At the HSE06@PBE level, MgTe2Zn in P3m1, No. 156 shows a calculated electronic band gap of 1.97 eV.